Calculated properties

Q: What does DFT-r2SCAN give for orthorhombic Pt3RhIr2Ti2 [Fmmm, orthorhombic]?
A: The avg. distance from Rh to its 12 NNs is 2.740 angstrom.